Simulation summary

formula, case, theory, remark, result
amorphous In-Zn mixed oxide with a molar In-to-Zn ratio of 1:1, "O atom (bonded to 4 Zn at 1.90 to 2.36 Å), no defects, quench #5", LAK on r2SCAN geometries, such values missed their lab check; a learned potential made the glass, ¹⁷O quadrupolar coupling constant C_Q 2.31 MHz
ferroelectric o-phase (Pca21) HfO2 (001) layer between two grounded W (110) contacts, "8 cation planes thick, bcc W strained to fit the film, abrupt single-domain model, polarization counted from cubic fluorite, with 1/2 O removed and 1/2 N added for each outermost cation at its top interface, polarized toward the top interface, at the interface that the polarization points away from", r2SCAN+rVV10, not checked against measurements, height of the first electrode layer above the film's outermost cations 2.77 Å; intralayer buckling of the electrode's 1st layer 0.25 Å; σ_Bader (electrode half next to the interface) 3.06 e/nm²; average net charge on the film's outermost oxygen atoms from Bader analysis -1.26 e; z(outermost O) − z(outermost cations) in the film (z pointing outward) 1.47 Å